With MACE-MPA-0 (machine-learned potential), we obtain for In2AlGaO6 (R3, rhombohedral) a B0 of 168 GPa.

Calculations on Al4SbAs3 (P-43m, cubic) with PBE yield a B0 of 62 GPa.

Calculations on Al2CTe (R3m, rhombohedral) with SevenNet-0 (machine-learned potential) yield a B0 of 32 GPa.

Calculations on InGa2Al2P5 (Imm2) with LDA yield a B0 of 86 GPa.

Calculations on Zn2SiGeP4 (I-4) with MACE-MPA-0 (machine-learned potential) yield a B0 of 84 GPa.

Calculations on Fe2CoNi (Cm, monoclinic) with EAM (force field) yield a B0 of 144 GPa.

With PET-OMat-S (machine-learned potential), we obtain for V3Mn3Sn2 (P-6m2) a B0 of 105 GPa.

Calculations on cubic AlAs with RPBE+D3 yield a B0 of 71 GPa. Measurements on it find a bulk modulus of 77 GPa (zincblende).

Calculations on NiRu3Si8 (Pm-3m) with PET-OMat-S (machine-learned potential) yield a B0 of 161 GPa.

Calculations on Ga4As3P (P-43m, cubic) with LDA yield a B0 of 77 GPa.

With PET-OMat-S+D3(BJ) (machine-learned potential), we obtain for CsKSe3 (Cm, monoclinic) a B0 of 15 GPa.

Calculations on TiNbSi4 (Amm2, orthorhombic) with PET-MAD-S 1.6 (machine-learned potential) yield a B0 of 140 GPa.

With PET-OMat-S (machine-learned potential), we obtain for TiIrSi2 (Pmn21) a B0 of 174 GPa.

Calculations on CsTlTiF6 (P3m1, trigonal) with PBEsol yield a B0 of 11 GPa.

Calculations on Ti3MoCN (Imm2, orthorhombic) with PET-OMat-S (machine-learned potential) yield a B0 of 172 GPa.

With PET-OMAD-S (machine-learned potential), we obtain for WMoN2 (Pmn21, orthorhombic) a B0 of 358 GPa.